DFT results

## a-InGaZnO4 obtained at a quenching rate of 270 K ps⁻¹, O atom (bonded to 1 Ga and 2 Zn; 2.78 Å from the defect) at an O vacancy holding one H (charge -1; as H on metal; the missing O was bonded to 1 In, 1 Ga and 2 Zn; nearest metals Ga at 1.9 Å, In at 2.2 Å, Zn at 2.2 Å, Zn at 2.7 Å and Zn at 3.6 Å)
r²SCAN results
remark: such values missed their lab check; a learned potential made the glass; it may ionize in a larger cell; metals trap two of the electrons, and in HSE06 such forms are almost never as stable as charge +1
NQCC C_Q for ¹⁷O: 5.09 MHz
EFG tensor asymmetry: 0.80